Computed values

Calculations on the etch step (*Si)2(*SiH)Si(OH) + OH(g) → Si-O-Si, with the radical bridging the two atoms whose bond has parted (OH• breaking the Si-Si back bond) on dimer-reconstructed Si(100)-(2×1) surface with each dimer atom capped by one H (A = 1.18 nm² per surface cell) with HSE06-D3(BJ)//r2SCAN+rVV10 (remark: not checked against measurements) yield a reaction energy referenced to the separated reactants of -2.21 eV. Calculations on W_Hf in ordered Hf0.5Zr0.5O2 (No. 7) (polar orthorhombic phase, Hf and Zr in alternate (001) planes, charge -2, spin 1, about C1 symmetry, nucleus: O with 1 Hf at 2.03 Å, 2 Zr at 2.08 to 2.81 Å and 1 W at 2.10 Å, 2.1 Å from the atom with the most spin) with HSE06 (remark: this charge is never the stable one) yield a net p-electron spin within the atom's projector augmented-wave sphere of 0.014 electrons. Calculations on V_O with H and F added, near the amorphous HfO2/amorphous SiO2 interface (0.3 Å into the a-HfO2 from interface 1) with HISS (remark: one site in one model; a metastable level in HSE06; the same calculation in HSE06 missed its lab check) yield a thermodynamic charge-state transition energy (+1/0) measured from the valence band top of amorphous HfO2 of 1.58 eV and a thermodynamic charge-state transition energy (-1/-2) measured from the valence band top of amorphous HfO2 of 4.80 eV. Calculations on the reaction SiH3CH3* → SiH2CH3* + H* on Si-terminated TaSi2(10-12) precovered with 9.2 Cl per nm² (1.53 nm² cell) with rev-vdW-DF2 (remark: this method missed its lab check on clean surfaces' barriers; the layer has a lower arrangement that the search missed; the surface itself rearranges; the layer rearranges into a higher form than its reference, and a lower one may exist; may include a further rebuilding of the surface; the layer is metastable) yield an energy of the activated complex relative to the reactant in the gas phase of 0.76 eV and an E_TS(covered) − E_TS(clean), both relative to the gas phase of 1.52 eV. With LAK on r2SCAN geometries, we obtain for an In atom (bonded to 6 O; 3.81 Å from the defect) at an O vacancy holding two H (charge 0; as two H on metals; the missing O was bonded to 4 In; nearest metals In at 1.9 Å, In at 2.1 Å, In at 2.4 Å, In at 2.6 Å and In at 3.4 Å) in amorphous In-Zn oxide (In:Zn = 2:1) (remark: such values missed their lab check, which had only other elements; a learned potential made the glass) a ¹¹⁵In quadrupolar coupling constant C_Q of 222 MHz. With r2SCAN, we obtain for Hf on Si's site next to interstitial K in alpha-quartz SiO2 (P3221) (charge +1) a net atomic charge from Bader analysis for one O atom 3.2 Å from the center of the defect of -1.43 e, a mean Bader charge per atom for 2 Si atoms lying 3.7 Å from the defect center of 3.23 e, a net atomic charge from Bader analysis for one O atom 3.7 Å from the center of the defect of -1.43 e, a net atomic charge from Bader analysis for one O atom 4.2 Å from the center of the defect of -1.62 e, a net atomic charge from Bader analysis for one Si atom 4.3 Å from the center of the defect of 3.23 e and a net atomic charge from Bader analysis for one O atom 4.4 Å from the center of the defect of -1.62 e. Calculations on an H atom (of a hydroxyl; nearest O at 1.032 and 1.47 Å; its O has Zn at 1.97 Å (which has 4 O), Zn at 2.01 Å (4 O), Zn at 2.02 Å (4 O)) at interstitial H (charge +1; as a hydroxyl; nearest metals Zn at 2.3 Å, Zn at 2.3 Å, Zn at 2.6 Å, Zn at 2.6 Å and Zn at 2.7 Å) in amorphous In-Zn oxide (In:Zn = 1:5) with HSE06 on r2SCAN geometries (remark: such values missed their lab check, which had only other elements; a learned potential made the glass) yield a nuclear quadrupole coupling constant C_Q of ²H of 0.128 MHz and an electric field gradient asymmetry parameter of 0.11. With rev-vdW-DF2, we obtain for the reaction CH3CH2CH2C* → CH3CH2CHC* + H* on Si/Ti-terminated C54-TiSi2(131) (axes a < b < c) (remark: this method missed its lab check) an E_a from the adsorbed reactant of 0.69 eV. Calculations on the reaction H* → H(g) (desorption of a radical) at a surface As atom on otherwise adsorbate-free β2(2×4) InAs(001) (a neighbouring As bears nothing, the dimer is a top one, 2.96 nm² cell) with r2SCAN+rVV10 (remark: not checked against measurements) yield an E_des of 1.96 eV. Calculations on the H_i–Y_Ge pair in hexagonal GeO2 (charge 0, atom: O with 1 H at 0.99 Å, 1 Ge at 1.80 Å and 1 Y at 2.30 Å, 1.0 Å from the defect) with HSE06 ΔSCF on r2SCAN geometries (remark: such values missed their lab check) yield a ΔBE(O 1s) vs. defect-free bulk of 1.47 eV. With PBEsol on HSE06 geometries, we obtain for the H_i–Hf_Al pair in wurtzite AlN (charge +1, spin 1/2, about Cs symmetry, nucleus: Al with 4 N at 1.88 to 1.90 Å, 3.91 Å from the atom with the most spin, mean of 2 alike) (remark: this charge is never the stable one; the isotropic part lacks core polarization) a ²⁷Al isotropic hyperfine coupling constant of 27.6 MHz and a b(²⁷Al) = (A_∥ − A_iso)/2 of 3.19 MHz. With rev-vdW-DF2, we obtain for an ordered monolayer of the sulfonic acid C10H5F17O3S (R-SO3H → RSO3* + H*, R = 1H,1H,2H,2H-perfluorodecyl, H* on a surface anion) on uncoated MgO(100) substrate (packing density 2.84 molecules/nm², 1 per supercell) (remark: this kind of calculation missed its lab check) a molecular layer thickness, taken as the vertical distance from the uncoated surface's top atom to the layer's top atom, H not counted of 14.1 Å. With r2SCAN, we obtain for the Mg_Hf–C_O pair in polar orthorhombic HfO2 (No. 29) (charge +4, at a 4-fold site of O, C1 symmetry, local vibrational mode: the 4th highest of 4) (remark: its lab check passed, but had no case like this) a harmonic frequency of 852 cm⁻¹ and a harmonic wavenumber ν̃ with the defect's carbon-12 atom replaced by carbon-13 of 826 cm⁻¹. Calculations on F_i in NbC (No. 225) (other low-energy position, F in place of a host C pushed off-site, F neighbors Nb ×6 and C ×4, F offset 0.42 Å from the nearest regular C lattice site) with r2SCAN+rVV10 on rescaled r2SCAN geometries (remark: not checked against measurements) yield a ΔE without ZPE vs. the lowest-energy r2SCAN site (F next to 6 Nb and 4 C, host C off-lattice) of 0.08 eV. Calculations on RuCl2(CO)3* dissociation to RuCl(CO)3* + Cl* on CH3/Ru(0001) with 3.9 CH3 species/nm² (lateral cell area: 1.02 nm²) with harmonic transition-state theory on r2SCAN+rVV10//rev-vdW-DF2 (remark: the same calculation in rev-vdW-DF2 missed its lab check on clean surfaces' barriers; it may split as it lands; may be too fast, as any rise to the separated fragments isn't counted) yield a log10(k_f/s⁻¹) at 200 °C of 11.0, a log10(k_f/s⁻¹) at 300 °C of 11.2 and a log10(k_f/s⁻¹) at 400 °C of 11.3. With PBEsol ΔSCF on r2SCAN+rVV10 geometries, we obtain for a C atom (in CH3; bonded to 3 H, and to Ti of the surface) of the adsorbed product of the step AlMe3 → AlMe2* + Me* on clean rutile TiO2(110) surface (surface coverage 0.87 nm⁻²) (remark: not checked against measurements; the product may have lower forms) a shift in C 1s binding energy from that of C bonded to 3 H and Al in gaseous trimethylaluminum (TMA) of -1.19 eV. Calculations on the Y_Al–La_Al pair in sapphire (Al2O3) (charge 0, atom: O with 4 Al at 1.89 to 2.14 Å and 1 La at 2.84 Å, 2.8 Å from the defect) with HSE06 ΔSCF on r2SCAN geometries (remark: such values missed their lab check) yield a ΔBE(O 1s) vs. defect-free bulk of 0.09 eV. Calculations on the reactant complex of the gas-phase abstraction Nb(CH3O)5 + O → Nb(CH3O)4(HCHO) + OH (triplet) with r2SCAN-D4//ωB97X-D3(BJ) (remark: not checked against measurements) yield a H − H(separated reactants) at 298 K of -112.9 kJ/mol. With finite-field PBEsol, we obtain for those unreacted Ge-H bonds that were held in place (7 per cell) around the step Ge-H* + SiMe3(NMe2) → Ge-NMe2* + SiHMe3 on H-passivated Ge(100)-2×1 surface made up of H–Ge–Ge–H dimers (A_cell = 1.3 nm²) (remark: not checked against measurements; each bond is taken as a local mode) a ΣI_IR of their stretches (before the step, E ∥ surface normal) of 176 km/mol. Calculations on a bilayer of SnSSe (Se-Sn-S from the bottom) on HfSe2 midway between AbC AcB and AbC BaC stacking (sites lettered from the bottom, anions in capitals, strained to a common lattice) with optB86b-vdW (remark: not checked against measurements) yield an electrostatic potential jump from the vacuum below to the vacuum above of -331.1 mV. Calculations on N on O's site next to a vacancy of Al in rhombohedral LaAlO3 (R-3c) (charge +2, C1 symmetry, local vibrational mode: the 3rd highest of 3 found about its light atoms) with r2SCAN (remark: its lab check passed, but had no case like this) yield a ν_harm(¹⁵N) − ν_harm(¹⁴N) for isotopic substitution of the defect N of -5.1 cm⁻¹. Calculations on Ag diffusing by the vacancy mechanism in HfC (No. 225) (occupying the Hf lattice site, associated with a missing Hf atom) with optB86b-vdW on r2SCAN geometries (remark: the same calculation in r2SCAN missed its lab check; an upper bound; a lower path may be missing) yield an extrinsic diffusion activation energy (fixed vacancy concentration) of 3.35 eV. With rev-vdW-DF2, we obtain for a parallel bilayer of CdI2-type ZnBr2 on SnSe2 sliding from AbC AbC to AbC BcA stacking (anion positions in capital letters, lowest plane first, strained to remove the lattice mismatch) (remark: not checked against measurements) a lattice parameter of 3.799 Å, an electrostatic potential step change (top − bottom, in vacuum) of -14.6 mV and a switchable 2D sheet polarization (half the size of the change in dipole per area normal to the plane) of 0.065 pC/m. With DD-PBE0, we obtain for F on O's site in amorphous In-Zn oxide (In:Zn = 1:1) (at an O site originally bonded to In at 2.10 Å, In at 2.14 Å, In at 2.17 Å, In at 2.18 Å) (remark: a learned potential made the glass; not checked against measurements; one site in one model) a Fermi level, counted upwards from the conduction band minimum, at which the ion takes two electrons and parts into a neutral O vacancy and a distant ion (charge +1) of 0.32 eV.